Computed values

- Pr2Ni2Sn (#71): DFT-r2SCAN plasma frequency ω_p 3.2 eV, rms Fermi velocity 0.39 ×10⁶ m/s, spin-summed density of states at the Fermi energy 0.57 per eV per atom, Eliashberg coupling constant λ 0.48, transport e-ph coupling strength (λ_tr) 0.50, phonon energy ħω where cumulative λ_tr(ω) reaches λ_tr/2 9.9 meV
- Sr2PdAuAs2 (#187): PBEsol with spin–orbit coupling plasma frequency along the a axis 4.4 eV, plasma energy along the c axis 0.34 eV
- body-centered cubic tantalum: DFT-r2SCAN plasma frequency ω_p 8.9 eV, rms Fermi velocity 0.67 ×10⁶ m/s, spin-summed density of states at the Fermi energy 1.22 per eV per atom, Eliashberg coupling constant λ 1.02, transport e-ph coupling strength (λ_tr) 0.98, phonon energy ħω where cumulative λ_tr(ω) reaches λ_tr/2 13 meV; vs experiment: plasma energy = 6.2 eV, electron–phonon coupling constant = 0.7 (empirical, from tunnelling and Tc data)
- D019 Ni3Sn: PBEsol with spin–orbit coupling plasma frequency along the a axis 3.2 eV, plasma energy along the c axis 5.1 eV
- CrZn8 (I4/mmm): DFT-PBEsol plasma frequency of the majority-spin carriers 4.8 eV, Fermi-level DOS of majority-spin electrons 0.15 per eV per atom, λ (majority spin) 0.38, λ_tr (majority spin) 0.41, Drude plasma energy ħω_p in the minority-spin channel 3.9 eV, density of states at the Fermi energy in the minority spin channel 0.16 per eV per atom
- Sr2PdPt3Al4 (#115): PBEsol with spin–orbit coupling plasma frequency ω_p 4.1 eV, rms Fermi velocity 0.51 ×10⁶ m/s, spin-summed density of states at the Fermi energy 0.50 per eV per atom, Eliashberg coupling constant λ 0.42, transport e-ph coupling strength (λ_tr) 0.42, phonon energy ħω where cumulative λ_tr(ω) reaches λ_tr/2 9.6 meV
- ZrTiAs (I4/mmm): DFT-r2SCAN plasma frequency ω_p 3.6 eV, rms Fermi velocity 0.45 ×10⁶ m/s, spin-summed density of states at the Fermi energy 0.43 per eV per atom, Eliashberg coupling constant λ 0.21, transport e-ph coupling strength (λ_tr) 0.23, phonon energy ħω where cumulative λ_tr(ω) reaches λ_tr/2 25 meV
- Sc3As2 (#62): DFT-r2SCAN plasma frequency ω_p 1.8 eV, rms Fermi velocity 0.21 ×10⁶ m/s, spin-summed density of states at the Fermi energy 0.59 per eV per atom, Eliashberg coupling constant λ 0.24, transport e-ph coupling strength (λ_tr) 0.26, phonon energy ħω where cumulative λ_tr(ω) reaches λ_tr/2 22 meV